When silver on a lattice site paired with interstitial hydrogen (Ag_Si–H_i) in diamond cubic silicon (defect charge +1, electron spin 1/2, point symmetry ~C1) is calculated with PBEsol on HSE06 geometries, the total net spin on silver atoms is 0.11 electrons, the total net spin on hydrogen atoms is 0.02 electrons and the total net spin on silicon atoms is 0.87 electrons.